First-principles data

| crystal | space group | system | measured | functional | remark | theoretical bandgap energy [eV] |
|---|---|---|---|---|---|---|
| hexagonal Cr2MoVN4 | P-6m2, no. 187 | ε_biax = -2.25% in the (0001) plane, all other strains zero | - | HSE | - | 0.0 |
| RbCuAg2Se2 | C2/m | - | - | PBEsol+U | - | 1.9 |
| tetragonal CoGe2 | P4_2/mnm, no. 136 | +1% (001) biaxial strain | unstrained CoGe2 (phase not stated): band gap 0 eV (metallic, no gap) | PBEsol+DMFT | - | 0.0 |
| CsCoS2 | R3m | on the lattice of CsIrS2 | - | rVV10 | - | 0.6 |
| alpha-Na2UO4 | - | applied [100]–[010] shear of +4.5% | - | mTASK | - | 2.4 |
| Zr6C3N | C2 | - | - | GGA-PBEsol | - | 0.0 |
| monoclinic RuI3 | C2/m, no. 12 | - | - | HSE | doubtful | 0.8 |
| tetragonal TiAgGe2 | P4/nmm, no. 129 | - | - | GGA-PBEsol | - | 0.0 |
| MnP-type IrSi | Pnma, no. 62 | +4.5% axial strain along [010] at fixed cross-section | - | OFR2 | - | 0.0 |
| cubic Rb2KNF6 | Fm-3m, no. 225 | - | - | HSE | - | 4.5 |
| TiNbZn4 | F-43m | - | - | HSE | - | 0.0 |
| orthorhombic HgZnSeTe | Pmn2_1, no. 31 | - | - | HSE | - | 0.5 |
| La4Ta2O11 | P-1 | - | - | GW (G0W0@r2SCAN) | - | 4.9 |
| cubic SiN2 | Pa-3, no. 205 | - | - | HSE12 | - | 7.4 |
| SiGe3N4O2 | P1 | +3% biaxial strain in the (001) plane | - | GW (G0W0@HSE06) | - | 5.6 |
| CaMgLa2O5 | Immm | - | - | DD-r2SCANH | - | 4.9 |
| Ta4Co7Ag | R-3m | -2% uniaxial strain along [1-100] | - | PBEsol+DMFT | - | 0.0 |
| ZrRuFeGe | F-43m | - | - | optPBE-vdW | doubtful: the gap is so narrow that the bands may be crossed or inverted | 0.0 |
| HfTiRh6 | P4/mmm | +2.4% biaxial strain in the (001) plane, other dimensions held | - | GGA-PBEsol | - | 0.0 |
| orthorhombic MoCu5 | Cmmm, no. 65 | - | - | GGA-PBEsol | - | 0.0 |
| orthorhombic Pb2MgZnSe4 | Pmmm, no. 47 | - | - | HSEsol | - | 0.0 |
| Ca2LaInS4 | P2/m | -2.4% biaxial strain in the (001) plane | - | HSE | - | 0.3 |
| orthorhombic MgCd2Hg2Te5 | Imm2, no. 44 | - | - | GW (G0W0@r2SCAN) | - | 1.1 |
| tetragonal Pb4SnSe3Te2 | I4mm, no. 107 | -2% (001) biaxial strain | - | HSE | - | 0.6 |
| trigonal Mg5ZnS4Te2 | P3m1, no. 156 | - | - | CAM-B3LYP | - | 4.4 |
| rhombohedral CaInSeS | R3m, no. 160 | - | - | HSE | - | 0.0 |
| In3AlSbP2As | Ima2 | -1% biaxial strain in the (001) plane | - | PBE0 | - | 1.4 |
| orthorhombic Ir5Al6 | Immm, no. 71 | - | - | GGA-PBEsol | - | 0.0 |
| monoclinic C6Cl2N2S4 | P2_1/c, no. 14 | under 6 GPa | - | DD-r2SCANH | - | 0.9 |
| Sn2Pb5Si | Pmm2 | - | - | LDA | - | 0.0 |
| cotunnite (PbCl2) | Pnma | +1.5% shear strain between [010] and [100] | unstrained PbCl2 (orthorhombic, Pnma): band gap 4.88 eV (298 K) | GW (G0W0@HSE06) | - | 5.7 |
| triclinic AlGa3Sn4O14 | P1, no. 1 | at the lattice parameters of AlGa3Ge4O14 | - | HSE12s | doubtful: a control may not isolate what it is meant to, or may not be quite as described | 3.3 |